* BaIn3Bi2 (C2/m), (110) surface, 5.3 Å film: DFT (PBEsol) surface energy per unit area 0.44 J/m2